Calculated properties

compound, symmetry, theory, remark, hole effective mass (harmonic mean over directions) [m_0]
ordered Cs0.25K0.75Br, "Pm-3m, cubic", PBE+D3, doubtful, 1.134